Simulation summary

tetragonal RbCuO (space group I4/mmm), (001)-oriented surface, terminated by RbCuO over RbCuO by r²SCAN -> surface energy 0.31 J/m²
monoclinic C6H8Cl2CuN2 (space group C2/m), (100)-oriented surface, terminated by H2Cl over 2 H by r2SCAN+rVV10 -> surface energy 0.15 J/m²
Ti3W (space group P21/m), (001) surface, ending in Ti over Ti and TiW by r²SCAN -> surface energy 1.70 J/m²
trigonal BiSiTe3 (space group P-31m), (10-13)-oriented surface, terminated by Te over Te, a half-occupied layer of Si2Te2, Bi, Te and Te by r2SCAN+rVV10 -> surface energy 0.27 J/m²
tetragonal Y3ScAl4 (space group P4/mmm), (101)-oriented surface, terminated by a half-occupied layer of Sc over Al by r²SCAN -> surface energy 1.45 J/m²
BaIrSn3 (space group I4mm), (100) surface, ending in BaIrSn3 over BaIrSn3 by r²SCAN -> surface energy 0.76 J/m²
rhombohedral InSbSe2 (space group R-3m), (10-14)-oriented surface, terminated by InSbSe2 over InSbSe2 by r2SCAN+rVV10 -> surface energy 0.35 J/m²
orthorhombic YAsTe (space group Pnma), (001)-oriented surface, terminated by Y over Te by r2SCAN+rVV10 -> surface energy 1.04 J/m²
triclinic BaMg2(BO3)2 (space group P-1), (001)-oriented surface, terminated by MgO over B by r²SCAN -> surface energy 0.69 J/m²
KCN (space group Pmmn), (100) surface, ending in KCN over KCN by r²SCAN -> surface energy 0.22 J/m²
Pt2Mo-type VNi2 (space group Immm), (001) surface, ending in Ni over V by r²SCAN -> surface energy 3.02 J/m²
monoclinic SrFeP2O7 (space group P21/c), (100)-oriented surface, terminated by SrO over PO by r2SCAN+U -> surface energy 0.71 J/m²
β-TeO2 (space group Pbca), (001)-oriented surface, terminated by O over Te by r2SCAN+rVV10 -> surface energy 0.24 J/m²
tetragonal NiPt8 (space group I4/mmm), (301)-oriented surface, terminated by NiPt8 over NiPt8 by r²SCAN -> surface energy 1.71 J/m²
CsCl-type LaCd, (100)-oriented surface, terminated by a half-occupied layer of Cd over La by r²SCAN -> surface energy 1.00 J/m²
M-type LuTaO4, (010)-oriented surface, terminated by 2 O over Lu by r²SCAN -> surface energy 0.80 J/m²
hexagonal YInO3 (space group P63cm), (10-10)-oriented surface, terminated by O over YInO, O and YInO3 by r²SCAN -> surface energy 1.25 J/m²
orthorhombic LaScO3 (space group Pnma), (010) surface, ending in half a plane of LaO over O by r²SCAN -> surface energy 1.91 J/m²
tetragonal RbBa4Sb3O (space group I4/mcm), (101)-oriented surface, terminated by a half-occupied layer of RbBa2 over Sb by r2SCAN+rVV10 -> surface energy 0.68 J/m²
rhombohedral Ba2Sr6Ca3 (space group R-3m), (10-11)-oriented surface, terminated by Sr over Ca, Ba, Sr, Sr, Sr, Ca and Sr by r²SCAN -> surface energy 0.41 J/m²
tetragonal Mg2CoIr5B2 (space group P4/mbm), (110)-oriented surface, terminated by a half-occupied layer of Co over MgIr2 by r²SCAN -> surface energy 2.16 J/m²
rhombohedral Sr3Au2 (space group R-3), (11-26)-oriented surface, terminated by Sr2Au over Sr by r²SCAN -> surface energy 0.54 J/m²
triclinic V2Te2O7F2 (space group P-1), (010)-oriented surface, terminated by O over F by r2SCAN+U+rVV10 -> surface energy 0.33 J/m²
orthorhombic LiBa3Ru2O9 (space group Cmcm), (010)-oriented surface, terminated by Ba over a half-occupied layer of Li2O2 and 4 O by r²SCAN -> surface energy 0.67 J/m²
Y2PtSn (space group P21/m), (100) surface, ending in Y over Y and PtSn by r²SCAN -> surface energy 0.91 J/m²
β-SrSi2 (space group I41/amd), (101) surface, ending in Sr over Si by r²SCAN -> surface energy 0.77 J/m²
α-FeSO4, (110)-oriented surface, terminated by a half-occupied layer of Fe over O by r2SCAN+U -> surface energy 0.74 J/m²
thenardite-type Cd2SiO4, (010)-oriented surface, terminated by 2 O over Cd by r²SCAN -> surface energy 0.92 J/m²
FeI2 (space group C2/m), (11-1) surface, ending in I over Fe by r2SCAN+U+rVV10 -> surface energy 0.26 J/m²
Mg8AgZn2 (space group C2/m), (51-1) surface, ending in Zn over 2 Mg by r²SCAN -> surface energy 0.75 J/m²
MnSi2 (space group P4/mmm), (001) surface, ending in Si over Mn by r²SCAN -> surface energy 2.05 J/m²
hexagonal MgNi6Si6 (space group P6/mmm), (10-11)-oriented surface, terminated by a half-occupied layer of Mg over Si by r²SCAN -> surface energy 1.42 J/m²